Computed values

Within DFT (PBEsol), Heusler Co2MnGa [Fm-3m] (+1.2% biaxial strain in the (001) plane) is found to have a N(E) within ~0.2 eV of E_F of 0.583 states/eV per atom, a mean magnitude of the group velocity on the Fermi surface of 1.885 10⁵ m/s, a degree of spin polarisation around E_F of 70.16 %, a highest spin moment of any atom of 2.638 μB, a ΔE vs. the undeformed cell of 2.051 meV/atom and a mean in-plane stress (negative in compression) of 2.585 GPa. In the lab, unstrained Co2MnGa (L21, Fm-3m) shows an ordered moment of 3 μB (for Mn). Within SCAN+rVV10, Hf2GaC [R3m] (at 2 GPa) (remark: doubtful: the average over energy may be far from the value at the Fermi level itself, and can even change the other way) is found to have a N(E) within ~0.2 eV of E_F of 0.246 states/eV per atom. Within HSE06 hybrid DFT, Sr6Al2O [Fm-3m] is found to have a N(E) within ~0.2 eV of E_F of 1.025 states/eV per atom, a stiffness matrix element C11 of 21.27 GPa, a stiffness matrix element C12 of 31.92 GPa and a stiffness matrix element C44 of 23.30 GPa. Within vdW-DF2, RuNiPd4 [Amm2] is found to have a N(E) within ~0.2 eV of E_F of 1.584 states/eV per atom, a degree of spin polarisation around E_F of -31.86 % and a highest spin moment of any atom of 1.549 μB. Nb7Ge [I4/mmm] was studied in SOGGA, where its N(E) within ~0.2 eV of E_F equals 1.149 states/eV per atom. Within rev-vdW-DF2, CaAg6Ge2 [P4/mmm] (-2% biaxial strain in the (001) plane) is found to have a N(E) within ~0.2 eV of E_F of 0.319 states/eV per atom. Within r2SCAN meta-GGA, TiWCSi [R3m] (on the lattice of ZrWCSi) is found to have a N(E) within ~0.2 eV of E_F of 0.496 states/eV per atom and a mean magnitude of the group velocity on the Fermi surface of 3.489 10⁵ m/s. Within DFT (PBEsol), NiAgCu2 [P2/m] (-1% biaxial strain in the (100) plane) is found to have a N(E) within ~0.2 eV of E_F of 0.517 states/eV per atom, a mean magnitude of the group velocity on the Fermi surface of 5.034 10⁵ m/s, a ΔE vs. the undeformed cell of 2.525 meV/atom and a mean in-plane stress (negative in compression) of -3.115 GPa.